Calculated properties

Ca2TiSnO6 (space group Fm-3m) by WC (remark: doubtful) → mean electron mass 2.08 m_e
Mg2CdZnS4 (space group P-42m) by HSE06 hybrid DFT → calculated band gap 3.45 eV